With r2SCAN, we obtain for a Zn atom (bonded to 4 O; 3.53 Å from the defect) at an O vacancy holding two H (charge 0; as two H on metals; the missing O was bonded to 2 In and 2 Zn; nearest metals In at 1.9 Å, In at 2.2 Å, Zn at 2.3 Å, Zn at 2.3 Å and Ga at 3.4 Å) in amorphous InGaZnO4 of low density (5.24 g/cm³) (remark: not checked against measurements; a learned potential made the glass; with the core hole its sign may differ) an initial-state Zn 1s core-level shift (CLS) from the mean Zn binding energy in the defect-free film of 0.55 eV and an initial-state ΔBE(Zn 1s) vs. the same atom without the defect of 0.12 eV.
Calculations on a Zn atom (bonded to 5 O; 3.97 Å from the defect) at interstitial H (charge -1; as a hydroxyl; nearest metals Ga at 2.5 Å, Ga at 2.6 Å, Ga at 2.6 Å, Ga at 2.6 Å and In at 2.6 Å) in amorphous phase of In-Ga-Zn-O with 1:2:1 cation stoichiometry with r2SCAN (remark: not checked against measurements; a learned potential made the glass; metals trap two of the electrons, and in HSE06 such forms are almost never as stable as charge +1; without the cell's charged background, about 0.2 eV higher per unit of positive charge; with the core hole its sign may differ) yield an initial-state Zn 1s core-level shift (CLS) from the mean Zn binding energy in the defect-free film of -0.42 eV and an initial-state ΔBE(Zn 1s) vs. the same atom without the defect of -0.17 eV.